First-principles data

Task: estimate the PBEsol result for the neutral v_Ti defect in TiAl2 (Cmcm, no. 63) (36-atom supercell).
Answer: density of states within about 0.4 eV of the Fermi level 0.687 states/eV per atom

Task: estimate the PBEsol result for the neutral v_Th defect in ThFe2CSi (Cmcm, no. 63) (30-atom supercell).
Answer: density of states within about 0.4 eV of the Fermi level 0.853 states/eV per atom, spin polarisation near the Fermi level -3.57 %, net spin moment of the cell 0.927 μB and largest spin moment on one atom 0.535 μB

Task: estimate the PBE result for Cu3SbSe4 (I-42m) (remark: doubtful: the average over energy may be far from the value at the Fermi level itself, and can even change the other way).
Answer: density of states within about 0.4 eV of the Fermi level 0.434 states/eV per atom

Task: estimate the vdW-DF-cx result for LiPd2Sn (Fm-3m, no. 225).
Answer: density of states within about 0.4 eV of the Fermi level 0.407 states/eV per atom

Task: estimate the r²SCAN result for tungsten mononitride (WN) (P63mc, no. 186).
Answer: density of states within about 0.4 eV of the Fermi level 0.654 states/eV per atom

Task: estimate the r²SCAN result for the neutral v_Ir defect in LaIrSi3 (I4mm, no. 107) (25-atom supercell).
Answer: density of states within about 0.4 eV of the Fermi level 0.322 states/eV per atom

Task: estimate the rev-vdW-DF2 result for CdI2-type FeBr2 (P-3m1).
Answer: density of states within about 0.4 eV of the Fermi level 0.882 states/eV per atom, spin polarisation near the Fermi level -98.17 % and largest spin moment on one atom 3.452 μB
Experiment gives it an ordered moment of 4.2 μB (for Fe, 4.2 K).

Q: What does PBE give for the neutral v_Ga defect (site 1 of 2) in ordered In0.5Ga1.5NAs (Amm2, no. 38) (32-atom supercell)?
A: The density of states within about 0.4 eV of the Fermi level is 0.147 states/eV per atom.

Task: estimate the PBE result for the neutral v_Si defect in α-tungsten silicide (27-atom supercell).
Answer: density of states within about 0.4 eV of the Fermi level 0.327 states/eV per atom

Task: estimate the PBE result for a neutral In vacancy (site 2 of 5) in Pt3In5Al (P3m1) (36-atom cell).
Answer: density of states within about 0.4 eV of the Fermi level 0.397 states/eV per atom

Task: estimate the PBE+D2 result for Ga5Al3N3Sb4As (P3m1, no. 156).
Answer: density of states within about 0.4 eV of the Fermi level 0.232 states/eV per atom

Task: estimate the optB88-vdW result for the Si_As defect (site 1 of 2) in Sn4As3 (R-3m, no. 166) (on 1 of 12 sublattice sites) (remark: doubtful).
Answer: density of states within about 0.4 eV of the Fermi level 0.351 states/eV per atom

Q: What does PBE give for the Sc_Mg defect in C14 MgZn2 (on 1 of 12 sublattice sites)?
A: The density of states within about 0.4 eV of the Fermi level is 0.256 states/eV per atom.

Task: estimate the PBE result for the neutral C_N defect in W2Cr2CN (P4mm, no. 99) (24-atom supercell).
Answer: density of states within about 0.4 eV of the Fermi level 0.471 states/eV per atom

Task: estimate the PBEsol result for Ta3Nb5N8 (Pm).
Answer: density of states within about 0.4 eV of the Fermi level 0.191 states/eV per atom

Task: estimate the revPBE result for ordered Zr0.25Ti0.75Si2 (Amm2, no. 38).
Answer: density of states within about 0.4 eV of the Fermi level 0.287 states/eV per atom

Q: What does r²SCAN give for the O_N defect in TaWCN (Pmm2, no. 25) (doped with 25% oxygen, biaxially strained by -2% in the ordered crystal's own (001) plane)?
A: The density of states within about 0.4 eV of the Fermi level is 0.112 states/eV per atom.

Task: estimate the PBEsol result for Ta3WMo3 (R3m, no. 160).
Answer: density of states within about 0.4 eV of the Fermi level 0.524 states/eV per atom

Q: What does LAK give for Ga3SbS4 (I4/mmm, no. 139)?
A: The density of states within about 0.4 eV of the Fermi level is 0.358 states/eV per atom.

Task: estimate the LDA result for the Si_Ge defect (next to 4 Ge) in ordered Sn0.25Ge0.75 (R3m, no. 160) (+0.5% equibiaxial strain in (0001) ∥ cubic {111}, replacing 1 in every 21).
Answer: density of states within about 0.4 eV of the Fermi level 0.090 states/eV per atom

Q: What does LDA give for a neutral Ge-on-Sb antisite in Ge2SbGaTe5 (P3m1) (36-atom cell)?
A: The density of states within about 0.4 eV of the Fermi level is 0.361 states/eV per atom.

Q: What does PBE give for the O_N defect (site 4 of 4) in ordered Ta1.5Nb1.5CN2 (Pm, no. 6) (8.33% O doping)?
A: The density of states within about 0.4 eV of the Fermi level is 0.207 states/eV per atom.

Task: estimate the TPSS result for HfNb3Al2C2 (P3m1).
Answer: density of states within about 0.4 eV of the Fermi level 0.349 states/eV per atom

Q: What does PBEsol give for NaCl-type lanthanum monotelluride?
A: The density of states within about 0.4 eV of the Fermi level is 0.716 states/eV per atom.